{"compound": "PdCo", "space_group": "P-3m1, No. 164", "method": "GGA-PBE", "Drude plasma energy (along c) [eV]": 5.007, "resistivity times mean free path, ρλ (mean over directions) [10⁻¹⁶ Ω m²]": 7.774, "resistivity times mean free path, ρλ (in the basal plane) [10⁻¹⁶ Ω m²]": 6.659, "resistivity times mean free path, ρλ (along c) [10⁻¹⁶ Ω m²]": 11.68}
{"compound": "Al2AgTi", "space_group": "P3m1, No. 156", "system": "in the unit cell of TiNiAl2", "method": "GGA-PBE", "remark": "doubtful", "Drude plasma energy (along c) [eV]": 3.810}